Calculated properties

HfTcSb (No. 139)
functional: anisotropic Eliashberg theory in PBEsol
critical temperature within the anisotropic Migdal–Eliashberg formalism: 0.3 K